First-principles data

With DFT-r2SCAN, we obtain for Ni₂RuPt (No. 123) a magnetic moment of 1.1 μB/atom.
Calculations on Pb₂₆NiS₂₇ (No. 160) with r2SCANh (remark: the magnetic order is undecided) yield a magnetic moment of 0.0 μB/atom.
Calculations on UO₂(SeO₄) (No. 14) with r2SCAN+D4 yield a shear modulus of 23 GPa and a Young's modulus E of 54 GPa.
Calculations on KNd₁₂Co₁₂Si₁₂ (No. 65) with r2SCAN+rVV10 yield a volumetric mass density of 5.93 g cm⁻³, a decomposition energy ΔEd (compound minus competing phases) of 40 meV per atom and a total DOS at the Fermi energy of 0.24 per eV per atom.
Calculations on CaEr₃Co₇Si₇ (No. 129) with DFT-r2SCAN yield a shear modulus of 82 GPa and a Young's modulus E of 192 GPa.
With DFT-r2SCAN, we obtain for ZnSi₃C₂N₂ (No. 115) a volumetric mass density of 4.08 g cm⁻³, a decomposition energy ΔEd (compound minus competing phases) of 105 meV per atom and an E_coh per atom of 5.60 eV per atom.
With DFT-r2SCAN, we obtain for ScTi₅N₄ (No. 2) an enthalpy of formation of -1.7 eV per atom.
Calculations on Sc5CoGa2 (Pbam) with DFT-r2SCAN (remark: the magnetic order is undecided) yield a maximum local magnetic moment of 1.34 μB, a saturation magnetisation μ_0M_s of 0.00 T, an absolute DOS spin polarization at EF of 0.00 % and an energy advantage of parallel spin alignment over the best alternative arrangement of -3 meV per magnetic atom.
Calculations on LiGeSeS (No. 2) (against: water) with G0W0@r2SCAN yield a calculated G0W0 band gap of 2.86 eV.
Calculations on a Zr₂PbC(101̄2) slab (No. 194) with DFT-r2SCAN yield a surface energy σ of 1.7 J/m^2.
With LDA against the same mixture relaxed again, we obtain for Cr₁₇FeSi₃₆ (No. 123) (compare: mixture) a LDA energy relative to the mixture of competing phases of 17 meV per atom.
Calculations on TaZn2Ga (P4/mmm) with DFT-r2SCAN yield a calculated VBM–CBM gap of 0.0 eV.
With DFT-r2SCAN, we obtain for AlMo(PO₄)₃ (No. 14) a bulk modulus of 66 GPa.
Calculations on W3Mo2O15 (Cc) with r2SCAN+rVV10 yield a volumetric mass density of 6.35 g cm⁻³, a decomposition energy ΔEd (compound minus competing phases) of 13 meV per atom and an E_coh per atom of 6.22 eV per atom.
Calculations on Hf₆Pd₁₆Al₇ (No. 225) with DFT (LDA) yield a shear modulus of 71 GPa and a Young's modulus E of 190 GPa.
Calculations on MgCd₄Be₃Te₈ (No. 81) with r2SCAN+rVV10 yield a shear modulus of 20 GPa and a Young's modulus E of 54 GPa.
With DFT-r2SCAN, we obtain for Y₂Al₂₅N₂₇ (No. 156) a magnetic moment of 0.0 μB/atom.
With r2SCAN+U, with Sm³⁺ and U = 8 eV, we obtain for Sm₃Au₃Sb₄ (No. 220) (U: 8, valence: 3) an Eg (r2SCAN+U, 4f electrons included) of 0.56 eV.
With DFT-PBEsol, we obtain for RbSc₁₃Ti₆S₃₂ (No. 10) an enthalpy of formation of -1.7 eV per atom.
With r2SCAN+rVV10, we obtain for AgSbSe₂ (No. 166) a volumetric mass density of 6.87 g cm⁻³, a decomposition energy ΔEd (compound minus competing phases) of 11 meV per atom, an E_coh per atom of 3.06 eV per atom and a total DOS at the Fermi energy of 0.01 per eV per atom. As measured, it has a density of 6.6 g/cm³ (rhombohedral).
Calculations on Nd4TeSe5 (I-4) with DFT-r2SCAN yield a volumetric mass density of 6.59 g cm⁻³ and a decomposition energy ΔEd (compound minus competing phases) of 26 meV per atom.
With the study of doping limits (r2SCAN+rVV10, against HSE06's band edges), we obtain for Sr₃(BO₃)P (No. 194) an E_pin(p-type) − E_VBM of -0.01 eV.
Calculations on Zn₃Ga₄Al₃Ge₃N₁₃ (No. 4) with DFT-r2SCAN yield a bulk modulus of 195 GPa.
Calculations on a SrMo₂Si₂C(001) slab (No. 123) with DFT-r2SCAN (remark: on (001), next to Si and Sr) yield an energy barrier for dissociating gaseous H₂ on the surface (r²SCAN) of 0.52 eV, a kinetic barrier to dissociation of surface-bound H₂ with the r2SCAN meta-GGA of 0.65 eV and a transition-state (TS) energy for H₂ splitting at the r2SCAN level of 0.52 eV.
With r2SCAN+U, we obtain for LiNd₃CuHf(SO₄)₄(TeO₃)₄ (No. 1) an enthalpy of formation of -2.1 eV per atom.
Calculations on a ZrTi₂O₆(113̄) slab (No. 1) with DFT-r2SCAN yield a surface energy σ of 1.2 J/m^2.
Calculations on a Be₃AlAsTe₃(101̄0) slab (No. 156) with r2SCAN+rVV10 yield a surface energy σ of 0.7 J/m^2.
Calculations on LiSiON (No. 29) with DFT-r2SCAN yield a volume of 10 Å^3/atom.
With r2SCAN+rVV10, we obtain for an AcSi₂(103) slab (No. 141) a surface energy σ of 0.9 J/m^2.
With r2SCAN+rVV10, we obtain for the (102) surface of Cs2GeCl4 (Pnma) a surface energy σ of 0.2 J/m^2.
With DFT-r2SCAN, we obtain for LiTa2N3 (P63/mcm) a volume of 10 Å^3/atom.
With r2SCAN+rVV10, we obtain for K₂AgVSe₄ (No. 70) an enthalpy of formation of -1.0 eV per atom.